Computed values

| Crystal | Symmetry | System | Method | Remark | Quadrupolar coupling constant of ⁹¹Zr [MHz] |
|---|---|---|---|---|---|
| monoclinic ZrO₂ | P2₁/c, No. 14 | vacancy-Ga pair (Vac_{O}–Ga_{Zr}), charge -2, spin 1/2, on the O site with 3 Zr at a mean 2.09 Å, about C1 symmetry, nucleus: Zr with 7 O at 2.04 to 2.27 Å, 3.46 Å from the atom with the most spin | DD-PBE0 on HSE06 geometries | not checked against measurements | -26.0 |